Calculated properties

compound & case & functional & remark & result \\
\hline
Si(100)-(2×1), with one H on each dimer atom & band of the bend of SiH bonded to three Si (10 modes per cell) at the reacting site before the step Si-H* + Ir(acac)3 → Si-Ir(acac)2* + Hacac, 1.2 nm² cell & r²SCAN+rVV10 & - & harmonic wave number of the lowest-energy mode in the band 599 cm-1; position of the band's highest-lying mode in the harmonic approximation 634 cm-1 \\
α-cristobalite SiO$_2$(101) with a single-silanol density of 4.9 nm⁻² & band of the Si-O stretch of OH bonded to Si (mixed with the bend of OH bonded to Si; motion of the slab's own bonds; 5 modes per cell) at the reacting site before the step O-H* + Ru(EtCp)(dmpd) → O-Ru(dmpd)* + EtCpH (dmpd = 2,4-dimethylpentadienyl), slab model with a cell area of 1.6 nm² & r²SCAN+rVV10 & such values missed their lab check in r2SCAN+rVV10 & harmonic wave number of the lowest-energy mode in the band 891 cm-1; position of the band's highest-lying mode in the harmonic approximation 957 cm-1 \\
ruthenium(0001) carrying a quarter monolayer of oxygen in hcp hollows, (2×2) & band of the antisymmetric deformation of CH3 bonded to C (2 modes per cell) at the reacting site after the step Pt(MeCp)Me3 → Pt(MeCp)Me2* + Me*, slab model with a cell area of 1.0 nm² & r²SCAN+rVV10 & such values missed their lab check in r2SCAN+rVV10; the product may have lower forms & harmonic wave number of the lowest-energy mode in the band 1470 cm-1; position of the band's highest-lying mode in the harmonic approximation 1482 cm-1 \\
adsorbate-free Ir(111) & band of the antisymmetric C-H stretch of CH3 bonded to N (the 3rd highest in wavenumber of 3 such; 2 modes per cell) at the reacting site after the step Ti(NMe2)4 → Ti(NMe2)3* + NMe2*, slab model with a cell area of 1.0 nm² & r²SCAN+rVV10 & such values missed their lab check in r2SCAN+rVV10; the product may have lower forms & harmonic wave number of the lowest-energy mode in the band 2952 cm-1; position of the band's highest-lying mode in the harmonic approximation 2960 cm-1 \\
β-Si3N4(0001) with 6.0 NH2 and 6.0 NH per nm² & band of the rock of NH2 bonded to Si (3 modes per cell) at the reacting site after the step N-H* + SiMe3(NMe2) → N-SiMe2(NMe2)* + CH4, 1.5 nm² cell & r²SCAN+rVV10 & such values missed their lab check in r2SCAN+rVV10; the product may have lower forms & harmonic wave number of the lowest-energy mode in the band 890 cm-1; position of the band's highest-lying mode in the harmonic approximation 907 cm-1; harmonic frequency ω seen with the IR field perpendicular to the surface plane 904 cm-1; IR frequency in the harmonic approximation, with the E-field along the surface 895 cm-1 \\
adsorbate-free Al(111) & band of the umbrella of CH3 bonded to Si (3 modes per cell) at the reacting site before the step SiMe3* → SiMe2* + Me* (earlier: SiMe3(NMe2) dissociates at its bond to NMe2), slab model with a cell area of 1.1 nm² & r²SCAN+rVV10 & such values missed their lab check in r2SCAN+rVV10 & harmonic wave number of the lowest-energy mode in the band 1243 cm-1; position of the band's highest-lying mode in the harmonic approximation 1259 cm-1 \\